Simulation summary

| compound | space group | case | functional | result | observed |
|---|---|---|---|---|---|
| NbV2O7 | Pa-3 | double counting: following, kelvin: 600 | r²SCAN+DMFT at 600 K, paramagnetic | charge gap of the paramagnetic DMFT solution 0.0 eV; mass enhancement m*/m from DFT+DMFT 1.35 | - |
| Ti4O5 | I4/m | j: 0.9, double counting: following, kelvin: 600 | r²SCAN+DMFT at 600 K with J = 0.9 eV, paramagnetic | charge gap of the paramagnetic DMFT solution 0.0 eV; largest screened local moment along one axis from paramagnetic DMFT 0.27 μ_B; largest instantaneous local magnetic moment along one axis from DMFT 1.50 μ_B | - |
| Ti<sub>2</sub>O<sub>3</sub> (titanium oxide) | Pbcn, no. 60 | double counting: following, kelvin: 600 | r²SCAN+DMFT at 600 K, paramagnetic | charge gap of the paramagnetic DMFT solution 0.0 eV; largest screened local moment along one axis from paramagnetic DMFT 0.64 μ_B; largest instantaneous local magnetic moment along one axis from DMFT 1.32 μ_B | Ti2O3 (corundum, R-3c): band gap 0.2 eV (298 K) |
| La<sub>2</sub>Bi<sub>2</sub>Ti<sub>2</sub>O<sub>3</sub> (lanthanum bismuth titanium oxide) | I4/mmm, no. 139 | double counting: following, kelvin: 600 | r²SCAN+DMFT at 600 K, paramagnetic | charge gap of the paramagnetic DMFT solution 0.0 eV; mass enhancement m*/m from DFT+DMFT 1.42 | - |
| Nb<sub>4</sub>O<sub>3</sub>N | Pm-3m, no. 221 | double counting: following, kelvin: 600 | r²SCAN+DMFT at 600 K, paramagnetic | charge gap of the paramagnetic DMFT solution 0.0 eV; mass enhancement m*/m from DFT+DMFT 1.22; largest screened local moment along one axis from paramagnetic DMFT 0.22 μ_B | - |
| MgFeAlO<sub>4</sub> (magnesium iron aluminum oxide) | Imma, no. 74 | double counting: following, kelvin: 600 | r²SCAN+DMFT at 600 K, paramagnetic | charge gap of the paramagnetic DMFT solution 4.5 eV; largest screened local moment along one axis from paramagnetic DMFT 4.71 μ_B; largest instantaneous local magnetic moment along one axis from DMFT 4.74 μ_B | - |
| VW<sub>6</sub>O<sub>12</sub> (vanadium tungsten oxide) | R3, no. 146 | double counting: following, kelvin: 600 | r²SCAN+DMFT at 600 K, paramagnetic | charge gap of the paramagnetic DMFT solution 1.9 eV; largest screened local moment along one axis from paramagnetic DMFT 2.86 μ_B; largest instantaneous local magnetic moment along one axis from DMFT 2.97 μ_B | - |
| BaCo(SO4)2 | R-3 | double counting: following, kelvin: 600 | PBEsol+DMFT at 600 K, paramagnetic | charge gap of the paramagnetic DMFT solution 5.7 eV; largest screened local moment along one axis from paramagnetic DMFT 2.90 μ_B; largest instantaneous local magnetic moment along one axis from DMFT 2.91 μ_B | - |